GAM run on AuSnInSe3 [Cmcm], (110) surface, 11.5 Å film finished: computed Eg (direct) = 0.754 eV
DFT-r2SCAN run on AuAg3In [R3m] finished: computed band-gap energy = 0.00 eV
DFT-r2SCAN run on CuGa₃In(010) [P2₁/m], 3.9 Å thick film finished: average nearest-neighbor distance = 2.553 Å, slab thickness between the outermost nuclei = 3.481 Å, smallest interatomic separation = 2.457 Å
mBEEF run on SrGaN [P4/nmm], (100) surface, 5.7 Å film finished: electron affinity (EA) = 3.33 eV
DFT-PBEsol run on Ag₂CaGeSi [I4mm] finished: average DOS within approximately ±0.4 eV of the Fermi level = 0.308 states/eV per atom
r²SCAN+SOC run on AsIn₄N₂P [P3m1], phosphorus-site tellurium (Te_P), 1 in every 4 substituted (remark: doubtful: it includes the strain energy of another functional's geometry) finished: energy of substitution = 0.70 eV
TASK run on AsAuO₄(100) [I4̄], 9.0 Å thick film finished: computed band-gap energy = 2.21 eV
DFT-r2SCAN run on Ga₅IrTi [P4/mmm], gallium-site tin (Sn_Ga) (11-fold site), 1 in every 20 substituted (remark: doubtful: the cells may differ in a second way, such as a distortion that only some of them made, so their differences needn't come from the stated change) finished: c lattice constant = 6.281 Å
rigid-ion Morse (force field) run on GeO₁₂Si₃Zn₄ [Cm] finished: highest zone-center phonon frequency of the computed cell = 1054 cm⁻¹
PET-OMat-S (machine-learned potential) run on Co7Ge4 [P-6m2], neutral Co interstitial, 33-atom cell, Co-rich finished: energy of formation = -0.32 eV
HISS run on YSc2Pt9 [P4/mmm] finished: average DOS within approximately ±0.4 eV of the Fermi level = 0.507 states/eV per atom
DFT-HSE06 run on CsORb [R3m] finished: computed Eg (direct) = 2.176 eV